Simulation summary

Calculations on O-precovered Ir(211) (9.1 × 10¹⁴ O cm⁻²): H$_2$* → 2 H* (1.09 nm² cell) with harmonic transition-state theory on r2SCAN+rVV10//rev-vdW-DF2 (remark: the same calculation in rev-vdW-DF2 missed its lab check on clean surfaces' barriers; a pose with a barely broken bond is lower; an adsorbed state may be short-lived; the layer has a lower arrangement that the search missed; the search may have missed a lower arrangement of the layer; the saddle is mainly another motion than the bond's breaking) yield a base-10 logarithm of the forward reaction rate constant in s⁻¹ at 200 °C of 12.4, a base-10 logarithm of the forward reaction rate constant in s⁻¹ at 300 °C of 12.3 and a base-10 logarithm of the forward reaction rate constant in s⁻¹ at 400 °C of 12.2.
With RPBE, we obtain for interstitial N next to a vacancy of Li in LiAl (Fd-3m) (in a hole beside the vacant site) (remark: not checked against measurements; may not be converged with the cell's size) a formation energy relative to that of another arrangement of the same pair of -0.39 eV.
With ωB97M-V/C-PCM//B3LYP-D4, we obtain for H$_3$PO$_4$-mediated Zr–O bond scission in the ZrO$_2$ model cluster Zr(OH)$_3$-OZr(OH)$_3$ in water (4 further explicit waters, etchant at 1 mol/L, a path on which the metal first binds the new group) (remark: this method missed its lab check; a lower path may exist; the metal has fewer neighbors than in many solids, so may react far more easily than its film; the metal may hold too few waters; ωB97M-V's barriers on metals are below measured ones; forms with a further bridge, which can be much lower, were left out) an activation free energy at 25 °C (largest rise from the reactants or any earlier minimum, on or off the pathway) of 86.1 kJ/mol and a log10 of the Eyring rate constant per bond (s⁻¹) at 25 °C and 1 M etchant of -2.3.
With PBEsol, we obtain for site-exchange disorder in lutetium silicide (LuSi) (#63) (long-range order parameter 0.75, where 1 is ordered and 0 random) (remark: the lattice partly rebuilt itself on relaxing; a cell changed shape, which a film might not allow; not fully relaxed) a minimum interatomic distance r$_{min}$ for Lu-Lu pairs of 2.74 Å, a closest Lu···Si contact of 2.54 Å and a minimum interatomic distance r$_{min}$ for Si-Si pairs of 2.30 Å.
With r2SCAN+rVV10, we obtain for the band of the Si-O stretch of OH bonded to Hf and Si (one mode per cell) at the reacting site before the step O-H* + O-HfI3* → (O)2HfI2* + HI (earlier: HfI4 binds at O-H and loses I as HI) on amorphous SiO$_2$ surface with 4.1 OH groups per nm² (1.5 nm² cell) (remark: one small patch, and a learned potential made the glass) an average bond length for the stretching mode of 1.659 Å and a Cartesian IFC between the bonded atoms in the bond direction of 20.7 eV/Å².
Calculations on an ordered monolayer of the alkyne C14H26 (C-H* + R-C≡CH → C-CH=CHR*, R = dodecyl) on H-terminated diamond(111), with one H on each top C atom (5.21 molecules per nm², 2 per cell) with rev-vdW-DF2 (remark: this kind of calculation missed its lab check) yield a height of the monolayer's topmost atom above that of the uncoated surface, excluding hydrogen atoms of 16.6 Å.
With PBEsol, we obtain for the band of the Si-H stretch of SiH bonded to two Cl and Si (one mode per cell) at the reacting site after the step SiH2Cl2(g) → SiHCl2* + H* (at the two atoms of one dimer (bare Si and bare Si)) on clean Si0.25Ge0.75(001)-2×1 (2.5 nm² cell) (remark: not checked against measurements; the product may have lower forms) a per-cell infrared absorption intensity for light polarized normal to the surface of 1.2 km/mol.
With r2SCAN, we obtain for a Zn atom (bonded to 4 O; 3.74 Å from the defect) at an O vacancy holding one H (charge +1; as H on metal; the missing O was bonded to 2 Ga and 1 Zn; nearest metals Zn at 1.9 Å, Ga at 2.0 Å, Ga at 2.4 Å, Zn at 3.2 Å and Ga at 3.3 Å) in amorphous oxide of Ga and Zn in the atomic ratio 1:2 (remark: not checked against measurements; a learned potential made the glass; without the cell's charged background, about 0.2 eV higher per unit of positive charge; with the core hole its sign may differ) a Zn 1s binding energy shift in the initial-state approximation, relative to the Zn mean in the pristine film of 0.36 eV and an initial-state zinc 1s core-electron binding energy minus that of the same atom without the defect of -0.09 eV.
Calculations on Ag at the Σ9 (114)[1$\bar{1}$0] symmetric tilt grain boundary in fcc Rh (substituting for Rh, 0.82 solute atoms per nm²) with r2SCAN + Landauer transport (remark: this method missed its lab check on pure metals' clean boundaries; may not be converged) yield an increase in resistance-area product over the clean boundary of 0.041 fΩ m², a resistance–area product (RA) of 0.451 fΩ m², a 1 − T̄ (T̄ = mean electron transmission probability) of 51.7 % and a specific Landauer conductance (per unit area) of 1.147 ×10¹⁵ S/m².
With HSE06 on r2SCAN geometries, we obtain for a Zn atom (bonded to 3 O and 1 H; to 4 O without the defect; 1.74 Å from the defect) at an O vacancy holding one H (charge +1; as H on metal; the missing O was bonded to 1 In and 2 Zn; nearest metals Zn at 1.9 Å, Zn at 2.0 Å, In at 2.3 Å, Zn at 2.8 Å and Zn at 3.1 Å) in non-crystalline In–Ga–Zn oxide with [In]:[Ga]:[Zn] = 5:1:6 (remark: such values missed their lab check; a learned potential made the glass; includes a lasting rearrangement of the glass) a ⁶⁷Zn C_Q of -28.1 MHz.
With r2SCAN+rVV10 with HSE06 band edges, we obtain for a copper interstitial defect in Bi$_3$SbTe$_6$ (#166) (an ordered alloy, in the growth that favours it most, with chemical potentials relative to the elements of 0 eV for Cu) (remark: a lower state may be missing; not checked against measurements) a formation energy in the +1 charge state with the Fermi level at the valence band maximum of 0.17 eV, a formation energy in the -1 charge state with the Fermi level at the valence band maximum of 1.66 eV and a formation energy with the Fermi level at midgap of 0.52 eV.
With LC-ωPBE-D3(BJ)/SMD//B3LYP-D4, we obtain for the aqueous cleavage of the Si-O bond of Si(GeH3)3-OH (a cluster model of SiGe) by F⁻ (3 further explicit waters, etchant at 1 mol/L, associative path) (remark: this method missed its lab check) a Δ‡G at 25 °C (greatest increase from the reactants or any preceding local minimum) of 93.7 kJ/mol and a log10 of the Eyring rate constant per bond (s⁻¹) at 25 °C and 1 M etchant of -3.6.
Calculations on an antimony-for-hafnium substitution in HfSiO$_4$ (#141) (charge 0, spin 1/2, about D2d symmetry, nucleus: O with 1 Si at 1.62 Å, 1 Hf at 2.11 Å and 1 Sb at 2.31 Å, 2.31 Å from the atom with the most spin, mean of 4 alike) with r2SCAN on HSE06 geometries (remark: this charge is never the stable one) yield a ¹⁷O NQCC of 3.05 MHz and an atomic spin population (Voronoi partitioning) of 0.054 electrons.
Calculations on cleavage along the (101) plane of intermetallic ZrAl$_3$ (#139) (D023 structure, with a stepped cut in a cell of 8.00 × 9.06 Å at 77°) with RPBE on rescaled r2SCAN geometries (remark: not checked against measurements) yield a relaxed W$_{sep}$ (two-surface total, lowest-energy r2SCAN geometry found) of 3.12 J/m².
Calculations on OH on N(CH$_3$)$_2$-precovered Mo(110) (2.7 N(CH$_3$)$_2$/nm²) (1.12 nm² cell) with rev-vdW-DF2 (remark: this method missed its lab check on clean surfaces) yield a formation energy w.r.t. H$_2$O(g) + H$_2$(g) of -1.34 eV and a change in adsorption energy relative to the clean surface (positive = weaker binding) of 0.07 eV.
Calculations on a gain peak (mostly the antisymmetric C-H stretch of CH3 bonded to C) in the infrared difference spectrum (after less before, reacting groups only, field normal to the surface, 20 cm-1 line width) of the step Cu(acac)2 → Cu(acac)* + acac* on Ru(0001) with no preadsorbed species (1.0 nm² cell) with r2SCAN+rVV10 (remark: such values missed their lab check in r2SCAN+rVV10; the product may have lower forms) yield a harmonic frequency of 3049 cm-1.